Simulation summary

r2SCAN predicts that a nanosheet of lead chloride (PbCl₂) (parallel-stacked bilayer, Cl on top of Cl) has a VBM depth below vacuum of 7.68 eV.
PBE+D3(BJ) predicts that a nanosheet of ordered In₀.₅Ga₀.₅S (remark: doubtful) has a VBM depth below vacuum of 6.20 eV.
PBEsol+D3(BJ) gives a sheet of InGaTe2 (two layers, turned 180°, Te over Ga) (remark: doubtful) a VBM depth below vacuum of 4.77 eV.
PBE+D3(BJ) gives a nanosheet of indium monoselenide (InSe) a VBM depth below vacuum of 5.99 eV.
LDA gives a nanosheet of tin disulfide (SnS₂) (parallel-stacked bilayer, S on top of S) a VBM depth below vacuum of 6.90 eV.
LDA gives a sheet of BiSbSe2Te (two layers, parallel, Se over Sb) a VBM depth below vacuum of 5.51 eV.
PBE+D3(BJ) predicts that a nanosheet of BiSbSeTe₂ (remark: doubtful) has a VBM depth below vacuum of 5.08 eV.
r2SCAN+D3(BJ) predicts that a nanosheet of gallium selenide (GaSe) (bilayer, parallel stacking, Se over Ga) has a VBM depth below vacuum of 5.74 eV.
PBE+SOC gives a sheet of MoSeTe (two layers, turned 180°, Te over Mo) (remark: doubtful) a VBM depth below vacuum of 5.39 eV.
HSE06@PBE gives a nanosheet of platinum diselenide (PtSe₂) (bilayer, 0° twist, Se over deeper-lying Se) a VBM depth below vacuum of 5.04 eV.
PBEsol+D3(BJ) predicts that a nanosheet of BeSiCS (two monolayers stacked with a 180° twist, sulfur above carbon) (remark: doubtful: the smearing may have much effect on the result) has a VBM depth below vacuum of 4.59 eV.
PBE+D3(BJ) gives a nanosheet of ZrSSe (double layer, interlayer rotation 180°, S–S eclipsed across the interface) a VBM depth below vacuum of 5.77 eV.
PBE+D3(BJ) predicts that a sheet of Bi2Se3 (two layers, parallel, Se over a deeper Se) has a VBM depth below vacuum of 5.55 eV.
PBE+D3(BJ) gives a nanosheet of PtSSe (parallel-stacked bilayer, Se on top of Se) (remark: doubtful) a VBM depth below vacuum of 5.67 eV.
HSE06 gives a sheet of GeC (two layers, turned 180°, C over Ge) a VBM depth below vacuum of 5.34 eV.
LDA predicts that a nanosheet of SnSiCS (bilayer, parallel stacking, Sn over S) (remark: doubtful) has a VBM depth below vacuum of 3.63 eV.